Within MEAM (force field), Ni4Co3Fe3 in P4mm, #99 (+1% uniaxial strain along [001]) is found to have an energy relative to the unstrained cell of 0.766 meV/atom and a uniaxial stress, positive in tension of 2.176 GPa.
SnMo3Te8 in Pmm2, #25 was studied in SCAN (remark: doubtful: it includes the strain energy of another functional's geometry), where its formation energy equals -0.10 eV/atom.